DFT results

When Ta4Bi (space group P4/nmm) is calculated with r²SCAN, the ΔE_f is 0.02 eV/atom.

We ran r²SCAN on Zn8Be4Sn5Si7N24 (space group P1) and found that its calculated density is 5.40 g/cm³, its E_hull (compound itself excluded from the hull) is 47 meV/atom and its atomisation energy per atom is 4.66 eV/atom.

We ran r²SCAN on the (001) surface of Ba4P2S (space group Pnma) (remark: on (001), next to Ba and P) and found that its H2 dissociated-state energy with the fragments next to each other (r2SCAN meta-GGA) is -0.25 eV.

When Co4Ir5 (space group Immm, no. 71) is calculated with r²SCAN, the compression modulus is 282 GPa.